DFT results

formula & theory & remark & log10 of the high-pressure-limit rate constant (cm³ molecule⁻¹ s⁻¹) at 100 °C & log10 of the high-pressure-limit rate constant (cm³ molecule⁻¹ s⁻¹) at 200 °C & log10 of the high-pressure-limit rate constant (cm³ molecule⁻¹ s⁻¹) at 300 °C & log10 of the high-pressure-limit rate constant (cm³ molecule⁻¹ s⁻¹) at 400 °C \\
\hline
Ni(CO)$_{3}$ + HI → NiHI(CO)$_{3}$ (gas phase, oxidative addition) & transition-state theory with Eckart tunneling on PBE0-D3(BJ)//ωB97X-D3(BJ) & the same calculation in ωB97M-V missed its lab check on rates; one step's saddle wasn't found in DFT; may be far slower at low pressure & -14.6 & -14.3 & -14.1 & -13.9 \\